{"compound": "a-Si3N4 surface bearing 4.3 NH2 groups and 4.3 NH groups per nm²", "system": "reaction [C2H4S2]H* + HfCl4 → [C2H4S2]HfCl3* + HCl at a full inhibitor layer of 1,2-ethanedithiol (bound by ethanedithiol + NH2* → C2H5S2* + NH3; 3.4 per nm²), 1.16 nm² cell", "method": "optB88-vdW//r2SCAN+rVV10", "remark": "not checked against measurements; its edge-sharing tetrahedra may be unusually reactive; one patch of a glass that a learned potential made; the reference layer relaxed to a lower form; the slab has a lower form", "transition-state energy referenced to the reactants at infinite separation [eV]": -0.20, "ETS − EIS, with the adsorbed state as initial state (IS) [eV]": 1.06, "ΔEr for forming the adsorbed products from the non-interacting reactants [eV]": -0.24, "ΔEr for non-interacting reactants going to non-interacting products [eV]": -0.01}
{"compound": "W(110) (clean surface)", "system": "reaction Hf(MeCp)2Me(OMe) → C14H19HfO* + H* (by C-H scission; Hf(MeCp)2Me(OMe) = methoxo(methyl)bis(methylcyclopentadienyl)hafnium) at a full inhibitor layer of butylphosphonic acid (bound by BuPO3H2 → PC4H10O3* + ½ H2; 5.4 per nm²), less one molecule per cell,, 1.48 nm² cell", "method": "r2SCAN+rVV10", "remark": "not checked against measurements; from a constrained structure, not a true saddle; the reference layer relaxed to a lower form", "transition-state energy referenced to the reactants at infinite separation [eV]": 3.80, "ETS − EIS, with the adsorbed state as initial state (IS) [eV]": 4.44, "ΔE‡ shift of the TS level by the inhibitor (inhibited − uninhibited, best site on each) [eV]": 6.74}
{"compound": "amorphous SiO2 surface with an OH density of 4.1 nm⁻²", "system": "reaction O-H* + Mo(C6H6)2 → O-Mo(C6H6)(C6H6·H)* at a full inhibitor layer of acetic acid (bound by AcOH + OH* → C2H3O2* + H2O; 3.4 per nm²), less one molecule per cell,, 1.45 nm² cell", "method": "HSE06-D3(BJ)//r2SCAN+rVV10", "remark": "not checked against measurements; a structure isn't fully relaxed; an unconfirmed saddle; one patch of a glass that a learned potential made; the slab has a lower form", "transition-state energy referenced to the reactants at infinite separation [eV]": 1.28, "ΔE‡ shift of the TS level by the inhibitor (inhibited − uninhibited, best site on each) [eV]": 1.14}
{"compound": "Cu2O(100) with 5.6 bridging OH per nm² (a model of copper's native oxide)", "system": "reaction O-H* + MoCl5 → O-MoCl4* + HCl at a full inhibitor layer of bis(dimethylamino)dimethylsilane (bound by SiMe2(NMe2)2 + H* → SiC4H12N* + C2H7N; 1.4 per nm²), 1.43 nm² cell", "method": "HSE06-D3(BJ)//r2SCAN+rVV10", "remark": "not checked against measurements; an unconfirmed saddle; its electronic state is in doubt", "transition-state energy referenced to the reactants at infinite separation [eV]": -1.24, "ETS − EIS, with the adsorbed state as initial state (IS) [eV]": 0.90, "ΔE‡ shift of the TS level by the inhibitor (inhibited − uninhibited, best site on each) [eV]": 0.77}
{"compound": "amorphous HfO2 surface with an OH density of 6.7 nm⁻²", "system": "reaction Hf(NMe2)4 → HfC8H24N4(H)* (in which the surface's O-H bond parts, with what it took from the surface in brackets; Hf(NMe2)4 = tetrakis(dimethylamido)hafnium) at a full inhibitor layer of trimethoxy(propyl)silane (bound by Si(nPr)(OMe)3 + H* → SiC5H13O2* + CH4O; 2.5 per nm²), 1.19 nm² cell", "method": "r2SCAN+rVV10", "remark": "not checked against measurements; an unconfirmed saddle; one patch of a glass that a learned potential made", "transition-state energy referenced to the reactants at infinite separation [eV]": 0.32, "ETS − EIS, with the adsorbed state as initial state (IS) [eV]": 1.01, "ΔE‡ shift of the TS level by the inhibitor (inhibited − uninhibited, best site on each) [eV]": 2.77}
{"compound": "Cu(111) (clean surface)", "system": "reaction Ru(EtCp)2 → Ru(EtCp)* + EtCp* (Ru(EtCp)2 = bis(ethylcyclopentadienyl)ruthenium) at a full inhibitor layer of iodoethane (bound by EtI → C2H5* + I*; 2.7 per nm²), less one molecule per cell,, 1.48 nm² cell", "method": "optB88-vdW//r2SCAN+rVV10", "remark": "not checked against measurements; an unconfirmed saddle; the inhibitors move aside, over an unknown barrier", "transition-state energy referenced to the reactants at infinite separation [eV]": 1.18, "ETS − EIS, with the adsorbed state as initial state (IS) [eV]": 2.42, "ΔE‡ shift of the TS level by the inhibitor (inhibited − uninhibited, best site on each) [eV]": 1.41}
{"compound": "amorphous Al2O3 with 7.2 OH per nm²", "system": "reaction O-H* + MoOCl4 → O-MoOCl3* + HCl at a full inhibitor layer of butylphosphonic acid (bound by BuPO3H2 + OH* → PC4H10O3* + H2O; 5.4 per nm²), less one molecule per cell,, 1.11 nm² cell", "method": "HSE06-D3(BJ)//r2SCAN+rVV10", "remark": "not checked against measurements; from a constrained structure, not a true saddle; one patch of a glass that a learned potential made; the reference layer relaxed to a lower form; the slab has a lower form; the true top may be higher", "transition-state energy referenced to the reactants at infinite separation [eV]": 0.99, "ETS − EIS, with the adsorbed state as initial state (IS) [eV]": 2.02, "ΔE‡ shift of the TS level by the inhibitor (inhibited − uninhibited, best site on each) [eV]": 2.36}
{"compound": "bare TiN(100)", "system": "reaction Ru(tmm)(CO)3 → Ru(tmm)(CO)2* + CO* (Ru(tmm)(CO)3 = tricarbonyl(trimethylenemethane)ruthenium) at a full inhibitor layer of N,N-dimethylaniline (bound by PhNMe2 → C8H10N* + ½ H2; 2.2 per nm²), less one molecule per cell,, 1.78 nm² cell", "method": "optB88-vdW//r2SCAN+rVV10", "remark": "not checked against measurements; its electronic state is in doubt", "transition-state energy referenced to the reactants at infinite separation [eV]": -0.75, "ETS − EIS, with the adsorbed state as initial state (IS) [eV]": 0.38, "ΔE‡ shift of the TS level by the inhibitor (inhibited − uninhibited, best site on each) [eV]": -0.18, "ΔEr for forming the adsorbed products from the non-interacting reactants [eV]": -0.90}